Calculations on the oxygen recoil atom in hafnium oxide (monoclinic baddeleyite structure, axes a < b < c, β = 99°, bonded to 4 Hf, 192-atom cell at 0 K, kicked about 3° off [-100], 43° from pointing at a bonded neighbour, on a line that passes 1.2 Å from the O atom 2.2 Å ahead, one trajectory after a recoil of 20.6 eV) with r2SCAN molecular dynamics (remark: may be off, as a trajectory didn't conserve energy well) yield a kinetic energy of the struck atom (at 2.88 fs) of 19.11 eV, a kinetic energy of the struck atom (at 3.62 fs) of 18.15 eV, a kinetic energy of the struck atom (at 5.99 fs) of 13.85 eV, a kinetic energy of the struck atom (at 8.77 fs) of 9.61 eV, a kinetic energy of the struck atom (at 13.15 fs) of 8.04 eV and a kinetic energy of the struck atom (at 19.08 fs) of 6.31 eV.